According to DFT-PBEsol, NaAg2InCl6 (space group R3) (-1.5% isotropic strain within the (0001) plane) has a static relative permittivity of 9.
According to DFT (LDA), NaCl-type MgSe (-3% axial strain along [111] at fixed cross-section) has a softest optical mode frequency at q = 0 (negative if unstable) of 215.7 cm⁻¹.
At the SevenNet-0+D3(BJ) (machine-learned potential) level, NbPO5 (space group P4/nmm) (biaxially strained by +1.6% in the (100) plane, cell otherwise fixed) (remark: without LO-TO splitting) shows an ω_max(Γ) of 1082 cm⁻¹.
At the PET-MAD-S 1.6+D3(BJ) (machine-learned potential) level, B5N4P (space group I-4) shows an E_form of -0.8 eV atom⁻¹.
According to DFT-r2SCAN, Cs5CuSb2 (space group R-3m) has a cell volume per atom of 45 Å^3/atom.
According to TM, ordered Hf0.75Zr0.25O2 (space group P-4m2) (biaxially strained by -2.25% in the (100) plane, cell otherwise fixed) has an E(ε) − E(0) of 17.17 meV atom⁻¹ and an avg. in-plane stress (+ = tension) of -11.19 GPa.
According to DFT-HSE06, MoV2C2 (space group R-3m) has a mean density of states in a window of roughly ±0.2 eV centred on EF of 0.536 states/eV per atom.
According to HSE12, Ga3GeCN3 (space group Pm) (at a pressure of 1.5 GPa) has a computed band gap of 3.7 eV.
According to DFT-PBEsol, MoAsP (space group C2/m) has a cell volume per atom of 16 Å^3/atom.
According to DFT-PBEsol, MgPbF6 (space group Fm-3m) (remark: without LO-TO splitting) has an ω_max(Γ) of 591 cm⁻¹.
According to M05, normal spinel MgIn2O4 has a computed smallest valence-to-conduction band gap at the same k-point of 4.609 eV.
According to DFT-HSE06, baddeleyite TiO2 (-1.5% isotropic strain within the (001) plane) has a computed band gap of 3.9 eV. When unstrained TiO2 (tetragonal) is measured, the band gap is 3.05 eV.